First-principles data

| crystal | space group | system | method | remark | result |
|---|---|---|---|---|---|
| SiH3CH3* dissociation to SiH2CH3* and H* on the Ni/Si-terminated NiSi(111) surface with 2.6 preadsorbed Si atoms per nm² | - | supercell area of 1.16 nm² | harmonic transition-state theory on r2SCAN+rVV10//rev-vdW-DF2 | the same calculation in rev-vdW-DF2 missed its lab check on clean surfaces' barriers | log10 of the rate constant of the forward reaction in s⁻¹ at 200 °C 8.5; log10 of the rate constant of the forward reaction in s⁻¹ at 300 °C 8.9; log10 of the rate constant of the forward reaction in s⁻¹ at 400 °C 9.2; log10 of the reverse rate constant in s⁻¹ at 300 °C, per site at unit coverages 2.1; log10 of the reactive uptake coefficient per gas-surface collision at T = 300 °C -3.2 |
| transition state for the gas-phase abstraction reaction AlCl3 + GeH3 → AlCl2 + GeH3Cl | - | on the S = 1/2 spin surface | ωB97X-D3(BJ) | - | modulus of the imaginary frequency ω‡ 461 cm-1; bond length d_Al–Ge of the additional bond between the two reacting species 4.33 angstrom; Mayer bond order of the additional Al–Ge bond between the two reactants 0.24; Hirshfeld charge of the first reactant fragment -0.15 e; fragment spin population of reactant 1 0.58 |
| the aqueous cleavage of the Si-O bond of Si(CH3)(OH)2-OH (a cluster model of a low-k organosilicate) by acid hydrolysis with H3O⁺ | - | 3 further explicit waters, etchant at 1 mol/L, associative path | LC-ωPBE-D3(BJ)/SMD//B3LYP-D4 | this method missed its lab check; probably too high, as the hydronium must stay beside the bond | ΔG of the reactant complex vs. separated reactants (25 °C) 25.9 kJ mol⁻¹; Gibbs free energy of the intermediate (adduct) relative to the separated reactants at 25 °C 82.4 kJ mol⁻¹; Gibbs energy ΔG of the post-reactive complex relative to the reactants at infinite separation (25 °C) 29.2 kJ mol⁻¹ |
| interstitial F atom diffusing along the (101) twin boundary of C54-structure TiSi2 | - | in the a<b<c setting | r2SCAN | not checked against measurements | energy barrier to migration along [010] 1.03 eV; energy barrier to migration along [-101] 0.87 eV |
| Si dangling bond back-bonded to two Si and one O near the Al2O3/Si(001) interface | - | 0.6 Å into the Si from interface 2, the lower (001) face of Si against Al2O3, total charge 0, reaction: Si-H + H2O → Si-OH + H2 | RPBE | one path at one site in one model; not checked against measurements | forward activation energy 1.16 eV; reverse reaction barrier 1.38 eV; energy difference between final and initial states, E_f − Ei -0.22 eV |
| bare NiAl(110) | - | ordered monolayer of the thiol C8H18S (R-SH → RS* + ½ H2, R = octyl), 3.46 molecules per nm², 2 per cell | rev-vdW-DF2 | this kind of calculation missed its lab check | molecular layer thickness, taken as the vertical distance from the uncoated surface's top atom to the layer's top atom, H not counted 7.7 angstrom |
| theta-Al2O3 | - | Hf substituting for Al adjacent to an Al vacancy, ground-state structure at each charge state q | r2SCAN | not checked against measurements | relaxation volume (charge state -1, electron reservoir at the VBM) 7.2 Å³; trace of the relaxation volume tensor for q = -1, EF at the CBM 0.1 Å³ |
| clean Si(100)-p(2×2) surface with asymmetric dimers | - | Cl atom (bonded to Si of the surface; one of 2 alike) of reacted MoCl5 (split into Cl3Mo (on Si) and 2 × Cl (on Si)), θ = 0.85 nm⁻² | r2SCAN on r2SCAN+rVV10 geometries | other products may be lower | ground-state Bader charge of Cl -0.75 e; q_Bader(Cl) with the core hole (hole charge included) -0.02 e; adsorbate's uptake of Bader electrons in response to core ionisation (overstates the charge transfer) 0.15; range of initial-state Cl 2p3/2 core-level shifts among like atoms (max − min) 0.10 eV |
| AlN(10-10) with one OH on each surface Al atom and one H on each surface N atom | - | surface O atom (bonded to 2 H and Al; donating an H bond to F, donating an H bond to O; 0.1 Å above the adsorbate-free surface's top heavy atom) beside intact adsorbed WF6, θ = 1.08 nm⁻² | r2SCAN ΔSCF on r2SCAN+rVV10 geometries | its lab check passed, but had no case like this; the surface is metastable, as it has a lower form; partly dissociated, with a bond stretched by over 18%; at best metastable, as a reacted form is lower; a bond of the surface opens | O 1s core ionization energy (relative to the vacuum level of the surface with no adsorbate, calibrated using one experimental peak) 538.72 eV |
| Sn substituting for Al at the Σ3 (111)[1-10] symmetric tilt grain boundary in CsCl-type RhAl | - | one solute atom per 0.61 nm² | r2SCAN | not checked against measurements; the fracture surfaces are metastable | free-surface minus interface segregation energy per solute atom (Rice-Wang, negative = embrittling), with the most stable site on either fracture surface -2.10 eV; change in ideal work of separation per area, solute in its most stable free-surface site on either side -0.55 J/m²; segregation energy at the free surface for the solute in its preferred site on either fracture surface, zero at a substitutional site in bulk RhAl (negative = segregates) -2.89 eV |
| MoO2I2(ads) → MoOI2(ads) + O(ads) on Mo(110) at an O precoverage of 10.7 nm⁻² | - | supercell area of 1.12 nm² | harmonic transition-state theory on rev-vdW-DF2 | this method missed its lab check on clean surfaces' barriers; the layer has a lower arrangement that the search missed; the barrier may be far too high, as the path may not begin at the reactant's lowest pose; the layer rearranges into a higher form than its reference, and a lower one may exist | common logarithm of the reaction probability per surface collision from the gas phase at 300 °C, layer blocking not included 0.0 |
| a single Zr adatom at a B step (with a triangular microfacet) of Ir(111) | - | - | r2SCAN+rVV10 | this method missed its lab check on metal adatoms; the program warned about an electronic state | adatom adsorption energy at the lower step edge, referenced to the isolated atom (negative if bound) -8.776 eV |
| rutile SnO2 | P42/mnm | Ta on Sn's site next to a vacancy of Sn, charge -2, spin 1/2, about C1 symmetry, nucleus: Sn with 6 O at 2.05 to 2.08 Å, 3.98 Å from the atom with the most spin | DD-PBE0 on HSE06 geometries | - | spin-up minus spin-down electron count in the atom's Voronoi cell 0.000 electrons |
| monoclinic ZrO2 | P21/c | Ir substituting for Zr, total magnetic moment 1 μB for q = -2 and 0 μB for q = -3 | HISS | one charge is never the lowest (negative U); the host also self-traps holes; such values missed their lab check | 0 K emission peak width (FWHM) for capture of a VBM hole by the -3 charge state 0.47 eV |
| the reaction CH3OH* → CH2OH* + H* on Ru(10-15) precovered with 1.2 chd per nm² | - | 1.69 nm² cell, chd: 1,3-cyclohexadiene | harmonic transition-state theory on rev-vdW-DF2 | this method missed its lab check on clean surfaces' barriers; any barrier to entering the layer is left out | common logarithm of the reaction probability per surface collision from the gas phase at 300 °C, layer blocking not included -0.7 |
| amorphous InGaZnO_x (In/Ga/Zn molar ratio 2/1/3) | - | O atom (bonded to 3 In at 2.05 to 2.10 Å), defect-free quenched configuration #7 | r2SCAN | such values missed their lab check; a learned potential made the glass | ¹⁷O quadrupolar coupling constant C_Q 5.54 MHz; EFG tensor asymmetry 0.23 |
| P at the coincidence interface of Rh(111) with Ti(0001) | - | one solute atom per 1.00 nm², matched at 16:13 surface cells, rotated by 13.9°, Ti strained by 1.6% and 1.6% | r2SCAN | not checked against measurements; an idealized interface, with no sites tried inside the Ti | segregation energy at the most stable site, relative to a substitutional site in bulk Rh (negative = favorable segregation) -0.95 eV |
| GaN (gallium nitride) | - | Mn substituting for Ga adjacent to a Ga vacancy, charge -2, spin 3/2, about Cs symmetry, nucleus: Mn with 4 N at 1.72 to 1.99 Å, part of the defect and with the most spin | HSE06 | transition-metal guests' couplings missed their lab check; may be spin-contaminated; the orbital term is left out, and may be large | principal value of A(⁵⁵Mn) with the smallest absolute value -24.5 MHz; ⁵⁵Mn principal HFCC Aii (intermediate in magnitude) -72.8 MHz; largest-magnitude principal value of the ⁵⁵Mn hyperfine tensor -208 MHz; contact hyperfine coupling of manganese-55 arising from core spin polarization -263 MHz |
| RuSi | Pm-3m | free-standing 3.06 nm thick (100) film, 21 atomic layers, both faces Si-terminated, 300 K, current along [011] | PBEsol + non-self-consistent spin-orbit coupling on rescaled r2SCAN geometries | not checked against measurements | conductance per unit width in the ballistic limit (Fermi energy shifted by -0.2 eV) 20.8 G₀/nm; conductance per unit width in the ballistic limit (Fermi energy shifted by -0.1 eV) 19.6 G₀/nm; conductance per unit width in the ballistic limit (Fermi energy shifted by +0.1 eV) 17.1 G₀/nm; conductance per unit width in the ballistic limit (Fermi energy shifted by +0.2 eV) 16.5 G₀/nm |
| amorphous oxide of Ga and Zn in the atomic ratio 1:1 | - | Zn atom (bonded to 3 O and 1 H; to 4 O without the defect; 1.94 Å from the defect) at an O vacancy holding one H (charge +1; as H on metal; the missing O was bonded to 2 Ga and 1 Zn; nearest metals Ga at 1.8 Å, Zn at 2.1 Å, Ga at 2.8 Å, Zn at 2.9 Å and Ga at 3.2 Å) | HSE06 on r2SCAN geometries | such values missed their lab check; a learned potential made the glass | nuclear quadrupole coupling constant C_Q of ⁶⁷Zn 36.6 MHz |
| amorphous InGaZnO4 generated with a cooling rate of 3 K/ps | - | O atom (bonded to 1 In and 2 Ga at 1.84 to 2.05 Å), defect-free quenched configuration #6 | HSE06 on r2SCAN geometries | such values missed their lab check; a learned potential made the glass | ¹⁷O quadrupolar coupling constant C_Q 5.74 MHz |
| Si on S's site in free-standing monolayer 1T-PtS2 | - | - | r2SCAN+rVV10 | the same atoms are lower as another defect; such values missed their lab check | (+1/0) donor level above the valence band -0.07 eV; (+1/0) donor level below the conduction band 2.13 eV; CTL (+1/0) w.r.t. vacuum -6.75 eV; (0/−1) acceptor level above the valence band 1.66 eV; (0/−1) acceptor level below the conduction band 0.40 eV; CTL (0/-1) w.r.t. vacuum -5.02 eV |
| aqueous-phase scission of the Si-O linkage by F⁻ in the Si(CH3)(OH)2-OSiH3 cluster representing a low-κ organosilicate dielectric | - | 1 additional explicit water molecule(s), etchant 1 mol/L, associative pathway | ωB97M-V/C-PCM//B3LYP-D4 | this method missed its lab check; with so few waters the barrier may be far off | Gibbs free energy barrier at 25 °C (largest rise from the reactants or any preceding minimum) 42.2 kJ mol⁻¹; log10 of the reaction rate per bond in 1/s from the Eyring equation at 25 °C with 1 M etchant 5.4 |
| gaseous Ge(NH2)(dmamp) | - | name: amido(1-dimethylamino-2-methyl-2-propoxo)germanium | G0W0@ωB97X-D3(BJ)//ωB97X-D3(BJ) | - | ionisation energy of occupied level 7, counted from the highest, degenerate levels grouped 12.7 eV; ionisation energy of occupied level 8, counted from the highest, degenerate levels grouped 13.0 eV; ionisation energy of occupied level 9, counted from the highest, degenerate levels grouped 13.7 eV; ionisation energy of occupied level 10, counted from the highest, degenerate levels grouped 14.2 eV; ionisation energy of occupied level 11, counted from the highest, degenerate levels grouped 14.5 eV; ionisation energy of occupied level 12, counted from the highest, degenerate levels grouped 14.6 eV |
| Al/P co-substituted Hf0.5Zr0.5O2 (monoclinic, P21/c) with cation fractions of 6.25% and 6.25%, respectively | - | fully relaxed, single Hf14Zr14Al2P2O64 SQS | r2SCAN+rVV10 | not checked against measurements; a more distorted form of the stress-free monoclinic phase is lower | E − E_Pca2_1 -44.7 meV per formula unit |
| reaction 2 Ni(CH2CHCH2)Cp(g) + 31 Al(CH3)2Cl(g) → Ni2Al3(s) + 25/2 AlCp(g) + 31/2 Al(CH3)Cl2(g) + 97/2 H2(g) | - | - | r2SCAN+rVV10//rev-vdW-DF2 | this method missed its lab check, putting depositions too far uphill | ZPE-uncorrected reaction energy (electronic energies only) 40.88 eV; free energy change of the reaction at 200 °C, 1 bar of each gas 14.65 eV; free energy change of the reaction at 300 °C, 1 bar of each gas 10.81 eV; free energy change of the reaction at 400 °C, 1 bar of each gas 6.88 eV |
| α-cristobalite SiO2(101) with 4.9 single silanols per nm² | - | C atom (in C6H16HfN2; bonded to 3 H and N; one of 2 alike) of the adsorbed product of the step O-H* + O-Hf(NEtMe)3* → (O)2Hf(NEtMe)2* + HNEtMe (earlier: Hf(NEtMe)4 binds at O-H and loses NEtMe as HNEtMe), coverage 0.61 per nm² | r2SCAN ΔSCF on r2SCAN+rVV10 geometries | not checked against measurements; the product may have lower forms | C 1s CLS referenced to C bonded to 3 H and N in free Hf(NMeEt)4, average of 4 like atoms 0.42 eV; initial-state term of the C 1s BE shift, ref. C bonded to 3 H and N in gaseous Hf(NEtMe)4 (average of 4 such atoms) 0.74 eV; final-state relaxation contribution to the C 1s BE shift with respect to C bonded to 3 H and N in the gas-phase tetrakis(ethylmethylamido)hafnium molecule, averaged over 4 such atoms -0.32 eV |
| oxygen vacancy with incorporated nitrogen near the interface between amorphous HfO2 and the amorphous SiO2 beneath it | - | 5.5 Å deep in a-HfO2, measured from interface 1 | r2SCAN | one site in one model; not checked against measurements | E_bind of N (isolated-atom reference, positive = stable against loss of the atom), same charge +1 with and without the atom 3.48 eV; E_bind of N (isolated-atom reference, positive = stable against loss of the atom), same charge 0 with and without the atom 6.05 eV; binding energy of N relative to a free N atom (positive if bound), Fermi level at the CBM of amorphous HfO2 8.88 eV |
| aqueous reaction of the F⁻ ion with B(OH)2-OSi(OH)3 (a cluster representing borosilicate glass) that breaks the B-O bond | - | without additional explicit water molecules, etchant 1 mol L⁻¹, associative route | LC-ωPBE-D3(BJ)/SMD//B3LYP-D4 | this method missed its lab check; the change with temperature is unreliable; with so few waters the barrier may be far off | log10 of the reaction rate per bond in 1/s from the Eyring equation at 80 °C with 1 M etchant -0.5 |
| antiparallel bilayer of Bi2SeTe2 sliding from AbCaB CbAcB to AbCaB AcBaC stacking | - | stacking order: bottom → top, anions: uppercase | LDA | not checked against measurements; the LDA lacks long-range dispersion | interlayer cohesive energy 16.37 meV/Å^2 |
| beta-Ga2O3 | C2/m | Be substituting for Ga adjacent to Sn substituting for Ga, +1 charge state, Ga sites with CN = 4 and CN = 6, Cs symmetry | r2SCAN | - | mean separation of the defect's beryllium atom from 2 neighbouring oxygen atoms 1.606 angstrom; total spin moment m_spin 1 Bohr magnetons |
| amorphous oxide of In and Ga in the atomic ratio 1:2 | - | O atom (bonded to 3 In and 1 Ga; 3.77 Å from the defect) at interstitial H (charge +1; as a hydroxyl; nearest metals Ga at 2.5 Å, Ga at 2.6 Å, Ga at 2.8 Å, Ga at 2.9 Å and In at 3.1 Å) | HSE06 on r2SCAN geometries | such values missed their lab check; a learned potential made the glass; includes a lasting rearrangement of the glass | ¹⁷O quadrupolar coupling constant C_Q -1.49 MHz |